{"compound": "O9Sr3Ti2V", "space_group": "C2/m", "method": "r2SCAN+U and HSE06", "high-frequency dielectric constant ε_∞": 5.25, "refractive index": 2.29, "optical anisotropy Δn": 0.034, "optical reflectivity at photon energies below E_g": 0.154, "α_e [Å³ per formula unit]": 24.8, "frequency of the highest polar LO mode [cm^-1]": 836}